the reaction Hf(NH)Cl2* → HfNCl2* + H* on Hf/N-terminated HfN(100)
functional: RPBE//rev-vdW-DF2
remark: the barrier may be too low, as DFT didn't follow the whole path
forward activation barrier from the adsorbed reactant: 1.03 eV

hydrogenated amorphous silicon carbonitride (a-SiCN:H, 21 at.% H, Si₄₆N₃₂C₂₆H₂₈ cell), reaction Si-H + HBr → Si-Br + H2 of one molecule with one Si-H bond, at one 1.5 Å bond picked as typical, with the attacked Si bonded to H at 1.50, C at 1.82, C at 1.84 and C at 1.88 Å, and the leaving H to 1 Si
functional: PBE0-D3(BJ) on r2SCAN+rVV10 geometries
remark: barely checked against measurements; the glass is a bond-switching model; other bonds change too; this glass's gap and easiest reactions may be those of defects; probably about 0.2 eV too low, to judge by coupled cluster on molecules
reaction barrier measured from the free molecule and the empty glass: 1.30 eV
barrier height from the molecule's lowest-energy configuration adjacent to the bond: 0.46 eV

hexagonal BN, O–vacancy defect pair (O(N)–V(B)), at the measured lattice, charge 0, spin 1, about C2v symmetry, nucleus: N with 2 B at 1.40 Å, with the most spin, mean of 2 alike
functional: HSE06
nitrogen-14 hyperfine interaction tensor eigenvalue closest to zero: 16.4 MHz
intermediate-magnitude principal value of the ¹⁴N hyperfine tensor: 18.4 MHz
largest-magnitude principal value of the ¹⁴N hyperfine tensor: 79.2 MHz
core spin-polarisation contribution to the ¹⁴N Fermi contact term: -20.5 MHz

hydroxylated α-cristobalite SiO₂(101) (single silanols, 4.9 OH/nm²), gain peak (mostly the O-H stretch of hydrogen-bonded OH bonded to Si) in the infrared difference spectrum (after less before, reacting groups only, field normal to the surface, 20 cm-1 line width) of the step Hf-O-H* + Ti(OMe)4 → Hf-O-Ti(OMe)3* + MeOH (earlier: HfCl4 binds at O-H and loses Cl as HCl, then H2O replaces the grafted group's Cl with OH, releasing HCl (three times)), 1.6 nm² cell
functional: r2SCAN+rVV10
remark: not checked against measurements; the product may have lower forms
IR intensity increase ΔI per cell, as one line of the same peak height: 390 km/mol

zinc-blende GaAs (F-43m), As on Ga's site next to C on As's site, in its lowest form at each charge
functional: r2SCAN
Ω_rel for q = +1 with EF at the valence-band maximum: -23.2 Å^3
relaxation volume ΔV_rel of the +1 charge state, Fermi energy at the conduction band edge: -5.5 Å^3
linear strain dependence of the formation energy under in-plane biaxial tension on (001), defect charge +1, Fermi level pinned at the valence band edge: 120 meV/%
strain derivative of the defect formation energy for uniaxial stress along [110] (tensile strain positive), charge state +1, EF at the VBM, minimum over defect orientations: 57 meV/%
upper limit over orientations of the formation energy vs. tensile strain slope, uniaxial stress along [110], charge +1, Fermi energy at the valence band edge: 61 meV/%

amorphous Ga-Zn-O with Ga:Zn = 1:5, O atom (bonded to 1 Ga and 3 Zn; 3.36 Å from the defect) at interstitial H (charge -1; as H on metal; nearest metals Zn at 1.6 Å, Ga at 2.6 Å, Zn at 2.7 Å, Zn at 3.0 Å and Ga at 3.0 Å)
functional: LAK on r2SCAN geometries
remark: such values missed their lab check; a learned potential made the glass; usually not the lowest form at this charge; includes a lasting rearrangement of the glass
¹⁷O C_Q: 1.34 MHz

initially bare MgO(100), with O replaced by 2 F at 11.4 per nm², recoil ejection of MgF4 from the surface, kick along the outward normal to the group MgF4 as a whole with ligands that it shared with its neighbours, which has 1 Mg-F and 7 F-Mg bonds to the surface and whose Mg lies 0.45 Å below the highest atom, 1.41 nm² cell at 0 K
functional: r2SCAN
remark: on a coarse k-mesh that may miss the band edges
theoretical bandgap (Eg) of the slab model before recoil momentum is imparted: 4.35 eV

gas-phase ion-pair formation e⁻ + TaCl3(OiPr)2 → TaCl2(OiPr)2⁺ + Cl⁻ + e⁻
functional: PBE0-D3(BJ)//ωB97X-D3(BJ)
remark: not checked against measurements
thermodynamic threshold energy at 0 K: 6.12 eV

reaction Ti(N(CH3)2)3(Cp)* + H* → Ti(N(CH3)2)2(Cp)* + HN(CH3)2* on Si/Ti-terminated C54-TiSi2(131) (axes a < b < c)
functional: harmonic transition-state theory on rev-vdW-DF2
remark: this method missed its lab check on barriers; only an estimate, as no saddle converged
300 °C reverse rate constant per site at unit coverages, log10(k/s⁻¹): -13.9

HCHO on the Ru(0001) surface at a cod precoverage of 1.3 molecules nm⁻², 1.59 nm² cell, cod: 1,5-cyclooctadiene
functional: RPBE//rev-vdW-DF2
remark: the same calculation in rev-vdW-DF2 missed its lab check on clean surfaces; the clean surface's cell may differ in width
shift in adsorption energy vs. the clean surface (positive if weaker): 0.02 eV

ordered GeSe₀.₇₅S₀.₂₅ (P1̄), O substituting for S (O(S)), an ordered alloy, with the pure elements as reservoirs
functional: HSE06
remark: not checked against measurements
formation energy with the Fermi level at midgap: -1.02 eV
stable charge state q at midgap EF: 0.00 e
energy of formation for net charge 0 with the electron chemical potential at the VBM: -1.02 eV

MoP (P6̄m2), migration of the Au interstitial
functional: r2SCAN
gold Bader net charge in the minimum-energy state: -0.74 e
local magnetic moment on Au in the most stable configuration: 0 μ_B
relaxation volume in the lowest-energy state: 24.8 Å^3
shortest Au-P distance in the lowest-energy state: 2.34 angstrom
shortest Au-Mo distance in the lowest-energy state: 2.58 angstrom

C2/Ir(100)
functional: RPBE//rev-vdW-DF2
remark: the same calculation in rev-vdW-DF2 missed its lab check
formation energy relative to CH₄(g) and H₂(g): 3.65 eV

aqueous cleavage of the Si-Ge bond of Si(OH)2-Ge on an edge of a ten-atom cage cut from silicon and capped with H, as on a (100) face, with Si elsewhere (a cluster model of SiGe) by HF2⁻, 3 further explicit waters, etchant at 1 mol/L, associative path
functional: PBE0-D3(BJ)/SMD//B3LYP-D4
remark: this method missed its lab check; ωB97M-V's barriers for Ge and SiGe are far above those from measured etch rates
Gibbs free energy of activation ΔG‡ at 25 °C for the greatest climb from the reactants or any previously reached minimum: 46.0 kJ/mol
log10 of the per-bond transition state theory rate in s⁻¹ at 25 °C in 1 M etchant: 4.7

hydroxylated monoclinic HfO2(001), with 7.6 bridging OH per nm², reaction O-H* + SiH3(NiPr2) → O-SiH3* + HNiPr2 (first ligand exchange), 1.06 nm² cell
functional: rev-vdW-DF2//r2SCAN+rVV10
remark: not checked against measurements; other bonds change too
ΔE from infinitely separated reactants to infinitely separated products: -0.73 eV
reaction energy from isolated reactants to adsorbed products (before desorption): -1.38 eV
energy of desorption of the volatile reaction product: 0.65 eV

amorphous form of Ga₂O₃, Ga atom (bonded to 5 O at 1.91 to 2.14 Å), defect-free, quenched sample 5
functional: HSE06 on r2SCAN geometries
remark: such values missed their lab check; a learned potential made the glass
⁷¹Ga QCC (C_Q): 16.5 MHz